DFT results

LiNi2Sn [Fm-3m] by r2SCAN → nearest neighbours (Li–Ni) 2.57 Å, nearest neighbours (Ni–Sn) 2.57 Å